DFT results

compound; system; method; remark; result
a free-standing (011) film of 8 cation layers cut from monoclinic (P21/c) ZrO2; with 3 × (O replaced by NH) on each face per 38 Å² cell; r2SCAN+rVV10; "not checked against measurements; sensitive to the arrangement of H; the k-mesh can miss a band edge"; "ionization energy averaged over both surfaces 5.37 eV; electron affinity averaged over both surfaces 1.66 eV; calculated band gap (counting any surface states) 3.7 eV"
isolated slab with 8 metal-atom layers built from bulk ferroelectric Pca21 Hf0.5Zr0.5O2 in the (011) orientation; c-axis polarization, plane-by-plane Hf/Zr alternation, 1 extra Cl⁻ on the + surface and as many extra H⁺ on the − surface per 37 Å² cell; one-shot HSE06 on r2SCAN+rVV10 orbitals and geometries; "not checked against measurements; sensitive to the arrangement of H; the k-mesh can miss a band edge"; "surface ionization energy at the positive end of the polarization 9.09 eV; VBM depth below the vacuum level of the negative polar face 6.44 eV; electron affinity E_vac − EC on the side with positive bound polarization charge 4.03 eV; electron affinity of the negative polar surface 1.37 eV; calculated band gap (counting any surface states) 5.1 eV"
free-standing (010)-oriented film of polar orthorhombic HfO2 (Pmn21, 4 cation layers thick); orientation given in the axes of a 3.4 × 5.1 × 3.8 Å cell, both faces clean; r2SCAN+rVV10; "not checked against measurements; the k-mesh can miss a band edge"; "ionization energy averaged over both surfaces 8.23 eV; electron affinity averaged over both surfaces 3.45 eV; calculated band gap (counting any surface states) 4.8 eV"